Simulation summary

formula, space group, system, theory, atomic volume [Å3/atom]
BaNi2GeAs, C2/m, -1% uniaxial strain along [010], PBEsol, 19.5
NbMoPt6, "P-6m2, no. 187", uniaxial [0001] strain of -1%, PBEsol, 15.1